According to DFT-HSE06, Hf3Ti2In [Cmmm] has a lowest optical phonon at the zone centre (negative if imaginary) of 93.22 cm⁻¹.
According to DFT-HSE06, Cd2Zn2STe3 [P3m1] has a formation energy of -0.6 eV per atom.